La2Pt3ZnSb4 (P-4m2); r²SCAN; V/N 23 Å^3/atom
Ag2Al2STe3 (P1), P1 order with 42% unlike pairs; r²SCAN; V/N 28 Å^3/atom